Simulation summary

With DFT-HSE06, we obtain for the complex formed by Ga on the Si site and the Cu interstitial in low quartz (O$_2$Si) (charge -1, spin 1/2, about C1 symmetry, nucleus: Cu with 2 O at 1.96 to 2.29 Å and 1 Si at 2.34 Å, part of the defect and with the most spin) (remark: transition-metal guests' couplings missed their lab check; this charge is never the stable one) a principal ⁶³Cu hyperfine value (smallest in size) of 3076 MHz, a principal ⁶³Cu hyperfine value (middle in size) of 3116 MHz, a principal ⁶³Cu hyperfine value (largest in size) of 3222 MHz and a core-polarization part of the isotropic ⁶³Cu hyperfine coupling of 11.7 MHz.